When a nearest-neighbor N(B)–N(B) pair in hexagonal BN (at the measured lattice, charge -1, spin 1/2, about C1 symmetry, nucleus: N with 2 B at 1.42 to 1.44 Å and 1 N at 1.46 Å, 4.13 Å from the atom with the most spin) is calculated with HSE06 hybrid DFT (remark: a lower, rearranged state exists), the ¹⁴N HFC principal value Aii (lowest in magnitude) is 7.88 MHz, the intermediate-magnitude principal value of the ¹⁴N hyperfine tensor is 7.96 MHz, the largest-magnitude principal component of the nitrogen-14 hyperfine interaction is 10.2 MHz and the core-polarization correction to the ¹⁴N Fermi-contact hyperfine coupling is -0.56 MHz. We ran HSE06 hybrid DFT on a nearest-neighbor Al(Ga)–Zn(Ga) pair in GaN (charge 0, spin 1/2, about C1 symmetry, nucleus: N with 3 Ga at 1.95 Å and 1 Zn at 2.24 Å, with the most spin) and found that its ¹⁴N HFC principal value Aii (lowest in magnitude) is -5.31 MHz, its intermediate-magnitude principal value of the ¹⁴N hyperfine tensor is -5.33 MHz, its largest-magnitude principal component of the nitrogen-14 hyperfine interaction is 78.9 MHz and its core-polarization correction to the ¹⁴N Fermi-contact hyperfine coupling is -28.7 MHz. When a nearest-neighbor C(N)–C(N) pair in AlN (charge -1, spin 1/2, about Cs symmetry, nucleus: N with 4 Al at 1.88 to 1.92 Å, 3.08 Å from the atom with the most spin, mean of 2 alike) is calculated with HSE06 hybrid DFT, the ¹⁴N HFC principal value Aii (lowest in magnitude) is 2.43 MHz, the intermediate-magnitude principal value of the ¹⁴N hyperfine tensor is 2.47 MHz, the largest-magnitude principal component of the nitrogen-14 hyperfine interaction is 6.28 MHz and the core-polarization correction to the ¹⁴N Fermi-contact hyperfine coupling is -1.15 MHz.